{"formula": "TiO2", "sg": "Pnma", "case": "(001) surface, 18.1 Å film", "xc": "DFT (PBEsol)", "electron affinity [eV]": 3.97, "measured": "TiO2 (phase not stated): electron affinity = 4.1 eV (from conduction band minimum versus vacuum)"}
{"formula": "HgS3Zn2", "sg": "Cmc21", "case": "(010) surface plane, thickness t = 10.2 Å", "xc": "HSE12", "electron affinity [eV]": 4.06}
{"formula": "CdZn3S2Se2", "sg": "Cm", "case": "(010) surface, 4.0 Å film", "xc": "HSE06 hybrid DFT", "electron affinity [eV]": 3.14}
{"formula": "Hg4MgSe5", "sg": "I-4m2", "case": "(100) surface plane, thickness t = 6.5 Å", "xc": "AM05", "electron affinity [eV]": 4.05}
{"formula": "As2CsInMg", "sg": "C2/m", "case": "(010) surface plane, thickness t = 8.8 Å", "xc": "MS0", "electron affinity [eV]": 2.83}
{"formula": "IrO4Ti", "case": "slab cut parallel to the (110) plane, thickness ≈ 9 Å, indexed as {100} in the underlying tetragonal cell", "xc": "HSE12s", "remark": "doubtful", "electron affinity [eV]": 7.24}
{"formula": "magnesium metatitanate", "sg": "P-1", "case": "(100) surface plane, thickness t = 10.0 Å", "xc": "r2SCAN meta-GGA", "electron affinity [eV]": 1.82}
{"formula": "HfIn2O7Si", "sg": "Cm", "case": "(010) surface plane, thickness t = 13.2 Å", "xc": "mBEEF", "electron affinity [eV]": 4.06}